{"compound": "ZnFr₄AsP", "space_group": "R3m, No. 160", "method": "SCAN", "electron effective mass [m_0]": 0.22}
{"compound": "VSe₂", "space_group": "R3m, No. 160", "method": "rVV10", "electronic density of states near the Fermi level (within about 0.2 eV) [states/eV per atom]": 0.381, "average band velocity magnitude at E_F [10⁵ m/s]": 1.507, "spin polarisation in the vicinity of the Fermi level [%]": -60.94, "largest single-site spin moment (m_max) [Bohr magnetons]": 0.925}
{"compound": "ZrAg₂TeO₆", "space_group": "R3, No. 146", "method": "MACE-MPA-0 (machine-learned potential)", "remark": "doubtful: the cell is unstable against strain in DFT", "c11 [GPa]": 143.4, "c12 [GPa]": 91.47, "c13 [GPa]": 40.26, "c33 [GPa]": 71.95, "c44 [GPa]": -10.26}
{"compound": "In₃Na₃SeS₅", "space_group": "P31m, No. 157", "system": "at 2 GPa", "method": "HSE06", "lowest Γ-point phonon frequency excluding acoustic modes (imaginary reported as negative) [cm⁻¹]": 84.88}
{"compound": "V₂Ta₃CN₄", "space_group": "P3m1, No. 156", "method": "HSE06", "remark": "doubtful: it includes the strain energy of another functional's geometry", "ΔH_f [eV per atom]": -1.03}
{"compound": "Al₃Ga₃TeSe₂S₃", "space_group": "P31m, No. 157", "system": "+2% biaxial strain in the (0001) plane, other dimensions held", "method": "DSH+SOC", "calculated lowest direct band-gap energy E_dir [eV]": 2.427}
{"compound": "RbFrS₄", "space_group": "C2/m, No. 12", "method": "SG4", "ΔH_f [eV per atom]": -0.52}
{"compound": "FeRuTiSc", "space_group": "F4̄3m, No. 216", "method": "PBEsol", "θ_D from the mean sound velocity [K]": 439.6}
{"compound": "AlGeP", "space_group": "P3m1, No. 156", "method": "HSE06", "ΔH_f [eV per atom]": -0.43}
{"compound": "Al₆P₅As", "space_group": "P3m1, No. 156", "method": "BEEF-vdW", "m_h* (harmonic average over directions) [m_0]": 0.402}
{"compound": "3R-CuYO₂", "system": "+0.8% biaxial strain in the (0001) plane", "method": "PET-OMAD-S+D3(BJ) (machine-learned potential)", "strain energy [meV atom⁻¹]": 1.207, "avg. in-plane stress (+ = tension) [GPa]": 1.605}
{"compound": "PdPtS₄", "space_group": "P2₁/c, No. 14", "method": "r²SCAN+rVV10", "calculated density [g cm⁻³]": 6.077, "mean NN distance [Å]": 2.176, "a [Å]": 5.454, "b lattice parameter [Å]": 5.539, "c lattice constant [Å]": 7.776, "β (conventional cell) [°]": 91.46}
{"compound": "MoHfTa₂P₄", "space_group": "Pmm2, No. 25", "method": "PBEsol", "remark": "doubtful", "electron-phonon coupling constant λ": 0.101, "300 K electron mean free path [nm]": 20.32}
{"compound": "Mo2CuGa", "space_group": "Pmmm", "method": "HSE06", "cell volume per atom [Å3/atom]": 14.3}
{"compound": "CoRhBaP₂", "space_group": "I4̄m2, No. 119", "method": "PBEsol", "remark": "without LO-TO splitting", "maximum zone-center phonon frequency (no LO-TO splitting) [cm⁻¹]": 385}
{"compound": "LaNiSn2Ge", "space_group": "I4mm", "method": "HSE06", "cell volume per atom [Å3/atom]": 22.0}